Calculated properties

Compound; Space group; Case; Theory; Calculated band-gap energy [eV]; measured
Pb₃S₂Se; C2/c, #15; ε_biax = -2.4% in the (001) plane; r²SCAN; 0.27; -
Zr2SnPtSe8; P3m1; -; BEEF-vdW; 0.38; -
CoK₂O₂F; P-3m1, #164; -; r²SCAN+rVV10; 1.64; -
NiAs-type BaO; -; ε_biax = -2% in the (10-10) plane; HSE; 3.73; unstrained BaO (cubic, Fm-3m): band gap 3.8 eV (300 K)
Tl₂MoNaF₆; Fm-3m, #225; ε_biax = +2% in the (111) plane; EV93; 1.63; -
Mo2TaW2N5; P3m1; -; r²SCAN; 0.00; -
Zr₄B₂SnGe; P-6m2, #187; lattice parameters set to Nb₄B₂SnGe values; HSEsol; 0.00; -
CrB-type NbB; Cmcm, #63; ε_biax = -1.6% in the (001) plane; DFT-LDA; 0.00; unstrained NbB (B_f, Cmcm): band gap 0 eV (a metal, no gap)
RuGe₂; C2/m, #12; -; WC; 0.00; -
In₆NP₂As₃; P3m1, #156; ε_biax = -2% in the (0001) plane; GGA-PBEsol; 0.00; -
ZnHg₂BeS₄; P3m1, #156; -; vdW-DF-cx; 0.24; -
LiCa2Mg3Au6; Cmmm; -; HSE03; 0.00; -